Simulation summary

crystal & system & theory & remark & result \\
\hline
SiO$_2$/Si(001) interface with a nearby oxygen vacancy & 1.1 Å into the amorphous SiO2 from interface 1 & HISS & one site in one model; one charge is only metastable; the same calculation in HSE06 missed its lab check & energy of the +2/0 charge transition level above the valence-band maximum of silicon -0.54 eV; energy of the +1/0 charge transition level above the valence-band maximum of silicon -1.79 eV \\
an O vacancy near the interface of HfO2/SiO2 on Si(110) & 1.9 Å into the amorphous SiO2 from interface 1, the upper (110) face of Si against SiO2, at a site bonded to 2 Si & HISS & one site in one model; one charge is only metastable; a nearby site is lower; a lower state of another sort isn't counted; the same calculation in HSE06 missed its lab check & energy of the +1/0 charge transition level above the valence-band maximum of silicon -0.62 eV \\
H_i close to the Si(111)–Si$_3$N$_4$ boundary & 1.3 Å into the amorphous Si3N4 from interface 2, bonded to 1 N at charge +1, bonded to 1 N at charge -1 & HSE06 & one site in one model; its rebonding leaves an atom further out short of a bond; the H stays a proton, with its electrons on the stack's own atoms; not converged with the cell's size; this method missed its lab check & energy of the 0/-1 charge transition level above the valence-band maximum of silicon 0.97 eV; thermodynamic transition level (0/-1), energy below the conduction band minimum of Si 0.16 eV; trap energy E$_T$ − E$_V$ for the 0/-1 transition, with respect to the a-Si$_3$N$_4$ valence band 2.29 eV; thermodynamic transition level (0/-1), energy below the conduction band minimum of amorphous Si$_3$N$_4$ 2.16 eV \\